A freestanding sheet of InGa5Te3Se3 (Cm, No. 8) (2-layer stack) was studied in MS-PBEl (remark: doubtful), where its electron affinity equals 3.49 eV.
Within HISS, the (110) Cu2HgSiSe2Te2 surface (Fmm2, No. 42) (thickness t = 5.9 Å) (remark: doubtful: this k-mesh is coarse for a metal) is found to have an electron affinity of 5.15 eV.
Within r2SCAN+D3(BJ), the (100) surface of RbMgSb (P4/nmm) (7.3 Å film) is found to have an electron affinity of 2.58 eV.
the (100) Ba2MgB2S6 surface (C2/m, No. 12) (thickness t = 9.9 Å) was studied in PBEsol, where its electron affinity equals 2.58 eV.
the (010) In2GaP2As surface (Cm, No. 8) (thickness t = 4.1 Å) was studied in r2SCAN+D3(BJ)-ATM, where its electron affinity equals 3.52 eV.
Within PBEsol+D3(BJ), a sheet of In3GaTe3Se (remark: doubtful) is found to have an electron affinity of 4.28 eV.
Within PBEsol, the (010) KAsF6 surface (C2/m, No. 12) (thickness t = 11.5 Å) is found to have an electron affinity of 3.96 eV.
Within r2SCAN, the (10-10) KBiS2 surface (P-3m1, No. 164) (thickness t = 10.5 Å) is found to have an electron affinity of 3.28 eV.
the (001) MgSi2O5 surface (Cmcm, No. 63) (thickness t = 9.6 Å) was studied in MS0, where its electron affinity equals 3.48 eV.
Within HSEsol, a freestanding sheet of Hf2TiS5Se is found to have an electron affinity of 5.24 eV.
Within r2SCAN+rVV10, a sheet of AlB2N3 (P63/mcm) (1 layer) is found to have an electron affinity of 1.35 eV.
Within sX-LDA, a freestanding sheet of ScBr3 is found to have an electron affinity of 3.92 eV.
the (110) CdHg2Se2Te surface (Cmc21, No. 36) (thickness t = 19.8 Å) was studied in r2SCAN+D3(BJ)-ATM, where its electron affinity equals 4.80 eV.
the (11-20) CaAg2S2 surface (P-3m1, No. 164) (thickness t = 6.2 Å) was studied in LDA, where its electron affinity equals 4.18 eV.
the (001) GaTaO4 surface (C2/m, No. 12) (thickness t = 12.8 Å) was studied in SOGGA, where its electron affinity equals 3.25 eV.
Within r2SCAN, the (11-20) RbNiBr3 surface (P63/mmc, No. 194) (thickness t = 14.5 Å) (remark: not the ground state) is found to have an electron affinity of 4.51 eV.
Within r2SCAN, the (010) Cd2ZnSeTe2 surface (Cmc21, No. 36) (thickness t = 11.4 Å) is found to have an electron affinity of 3.88 eV.
Within PBEsol, the (010) surface of Al4GaP3As2 (Cm) (5.9 Å film) is found to have an electron affinity of 5.17 eV.
the (101) scheelite LaNbO4 surface (thickness t = 14.6 Å) was studied in HSE12s, where its electron affinity equals 0.92 eV.
the (010) BiNbO4 surface (C2/c, No. 15) (thickness t = 16.8 Å) was studied in PBEsol, where its electron affinity equals 4.86 eV.
The (010) surface of SrH2PbO2Br2 (Cm) (8.1 Å film) was studied in r2SCAN, where its electron affinity equals 2.08 eV.
Within HSE12, the (100) Fr2NbSeBr5 surface (I4mm, No. 107) (thickness t = 3.8 Å) is found to have an electron affinity of 3.84 eV.
Within vdW-DF2, the (001) Sn3Se4 surface (C2/m, No. 12) (thickness t = 6.2 Å) is found to have an electron affinity of 4.30 eV.
Sb substituting for Mo (8-fold site) in a sheet of MoSTe (1 in 12) was studied in r2SCAN, where its electron affinity equals 4.95 eV.